Computed values

Formula  Symmetry  System  Theory  Result
chalcopyrite zinc silicon phosphide  I-42d, No. 122  temperature: 300, mass of: Si, mass: 118.7  Boltzmann equation in r2SCAN+rVV10, with Si's mass set to 118.7  coherence fraction κ<sub>C</sub>/(κ<sub>P</sub> + κ<sub>C</sub>) at 300 K from r2SCAN BTE calculations with one element's mass modified 0.62 %; relative weight of four-phonon processes in the scattering of heat-conducting phonons at 300 K after changing the mass of one atomic species (r2SCAN Boltzmann transport) 9.4 %; mean free path Λ<sub>50</sub> at which the normalized cumulative κ<sub>lat</sub> reaches 0.5 (r²SCAN BTE, one element's mass modified, T = 300 K) 562.3 nm; lattice thermal conductivity along the a axis at 300 K from the Boltzmann transport equation in r2SCAN with the atomic mass of one element changed 48.93 W/m-K; r2SCAN lattice thermal conductivity κ<sub>lat</sub> in the b direction at 300 K from the Boltzmann transport equation with one element's mass altered 48.93 W/m-K; c-axis lattice thermal conductivity at 300 K from the Boltzmann transport equation in r2SCAN with the atomic mass of one element altered 53.06 W/m-K
ordered CdTe<sub>0.25</sub>Se<sub>0.75</sub>  P-43m, No. 215  -  DD-r2SCANH with spin-orbit coupling  difference between the lowest direct and fundamental band gaps (E<sub>dir</sub> − E<sub>g</sub>) in DD-r2SCANH 0.00 eV
LiRa<sub>3</sub>Zr<sub>5</sub>Ta<sub>3</sub>O<sub>21</sub>  Cmc2<sub>1</sub>, No. 36  -  r2SCAN  V/N 14 Å^3/atom
Li<sub>2</sub>SrZn<sub>2</sub>Si<sub>2</sub>  R-3m, No. 166  -  r2SCAN  variation of reflectance R with polarisation at 633 nm 4 points; CIELAB a* − b* 2.7
GaSe<sub>2</sub>  P-1, No. 2  -  r2SCAN+D4  lowest Γ-point optical vibrational wavenumber 40 1/cm; highest Γ-point phonon frequency including LO–TO splitting 315 1/cm; maximum eigenvalue of the total (electronic + ionic) static dielectric tensor 12.4
Mg<sub>2</sub>ScSbO<sub>6</sub>  R3, No. 146  -  Boltzmann equation in r2SCAN  ratio of maximum to minimum directional lattice thermal conductivity at 300 K from the Boltzmann transport equation with the r2SCAN functional 1.03; worst-direction phonon thermal conductivity k<sub>ph</sub> at 300 K (Boltzmann transport, r2SCAN) 11.76 W/m-K; mean phonon Γ/ω (r2SCAN, 300 K) 1.1 %; direction-averaged lattice contribution to the thermal conductivity at 300 K from Boltzmann transport theory at the r2SCAN level 11.99 W/m-K
Zr<sub>6</sub>ZnBi<sub>2</sub>  P-62m, No. 189  -  r2SCAN  calculated density 8.36 g/cm3; energy relative to competing phases -44 meV per atom; cohesive energy of the solid 4.88 eV atom⁻¹; density of states at the Fermi energy 0.46 per eV per atom
WAl<sub>4</sub>  Cm, No. 8  -  r2SCAN  ΔH<sub>f</sub> -0.2 eV atom⁻¹